Computed values

* Ba2ZnS3 (Pnma), (001) surface, ending in Ba over S, from the bulk band edges: HSE ionization potential 4.59 eV
* Na₂ZrGe₂O₇ (P1̄), (1 1̄ 0) surface, top layer O, then O, from the bulk band edges: HSE ionization potential 7.24 eV
* ordered CdTe₀.₂₅Se₀.₇₅ (Pmm2), (0 1 0) surface, top layer CdSe, then CdSe and CdTe, from the bulk band edges: r²SCAN+rVV10 ionization potential 5.73 eV
* boron subarsenide (B₆As), (101̄1) surface, top layer As, then B, from the bulk band edges: HSE ionization potential 7.02 eV